First-principles data

Calculations on Cr12 Cs5 Ni8 O48 Tl3 in P1, triclinic with r2SCAN+U yield a density ρ of 4.68 g/cm^3 and an energy relative to competing phases of -3 meV/atom.
With r2SCAN+rVV10, we obtain for ordered In<sub>1.25</sub>Ga<sub>0.75</sub>Te<sub>5</sub> in I-4, tetragonal a calculated E<sub>P</sub> at the smallest direct gap of 1.19 eV.
With DFT (r2SCAN), we obtain for the (031) face of B4 Nb1 Y1 in Pmmm, orthorhombic a surface energy γ of 2.41 J m⁻².
Calculations on aluminium orthoborate in Pbca, orthorhombic (ISPIN = 1) with DFT (r2SCAN) yield a ΔE<sub>f</sub> of -2.91 eV atom⁻¹.
With Meep, on r2SCAN with the gap of HSE06, we obtain for Bi2 O4 Sr1 in C2/m, monoclinic a WGP ER (λ = 193 nm) of 53.7 dB and a wire-grid polarizer transmittance at 193 nm of 27 %.
Calculations on tantalum monoboride in Pnma, orthorhombic (spin-orbit: if heavy) with the Boltzmann equation for a metal (r2SCAN, scaled by Ziman's formula, with PBEsol's spin-orbit correction) yield a phonon-limited resistivity at 77 K from the Ziman formula (r2SCAN, including any spin-orbit correction) of 1.30 μΩ·cm.
With r2SCAN, for the best-conducting or the mean polarisation, we obtain for Lu5 N8 Ti1 Zr2 in R-3m, rhombohedral an E<sub>pl</sub> of the lowest plasmon mode (best-conducting or average polarization) of 1.87 eV.
Calculations on Ca1 Cl2 Pt1 Te2 in P-3m1, trigonal with r2SCAN+rVV10 yield a cell volume per atom of 28.0 Å³/atom.